Simulation summary

ScAuIn (P-6m2, no. 187), (11-20) surface plane, 11.6 Å film / HSE06 / density of states N(E) averaged over approximately EF ± 0.2 eV: 0.526 states/eV per atom
Na10AsPO8Te2 (P-4m2, no. 115) / HISS / theoretical band gap: 3.8 eV
Na4TlI5 (Immm, no. 71), (010) surface plane, 6.6 Å film / PBEsol / surface energy per unit area: 0.1 J m⁻²
Ag5Al3, (100) slab, about 9 Å thick ({103} on the underlying tetragonal axes) / PBEsol / workfunction: 4.4 eV
RhSn2 (I4/mcm, no. 140), point defect Ni_{Sn}, 1 in 16 / r2SCAN / length of lattice vector a: 6.438 angstrom / unit-cell parameter c: 5.651 angstrom / mean dopant-site bond length (CN = 15): 3.306 angstrom / change in cell volume per atom: -0.935 %
MgLaNi2Ga2 (P-3m1, no. 164), (11-20) surface plane, 8.4 Å film / PET-OMat-S (machine-learned potential) / surface energy per unit area: 1.1 J m⁻²
CaY2In9 (P4/mmm, no. 123), neutral point defect O_{i}, 24-atom cell, from the pure elements / PBEsol / E_f: -2.6 eV
HfZr4TiN6 (P3m1, no. 156), neutral point defect V_{Zr} (site 2 of 4), 36-atom cell / HSE06 / density of states N(E) averaged over approximately EF ± 0.4 eV: 0.263 states/eV per atom
In5N2P2Sb (I-4m2, no. 119), (100) surface plane, 7.8 Å film / r2SCAN / density of states N(E) averaged over approximately EF ± 0.2 eV: 0.109 states/eV per atom
Bi3InTe6 (Cm), Zr substituting for Bi (site 3 of 3), 1 in 9 / LDA / theoretical largest spacing between adjacent energy levels near the Fermi level: 0.207 eV
CuMnBr6 (C2/m, no. 12), point defect Ag_{Cu}, 1 in 4 / rVV10 / substitutional energy: 0.3 eV
Fe5Ni3Ir3Ga (C2, no. 5) / HSE06 (remark: doubtful: it includes the strain energy of another functional's geometry) / E_mix (ref. Fe5Ni6Ga and Fe5Ir6Ga, both C2/m): -26.29 meV atom⁻¹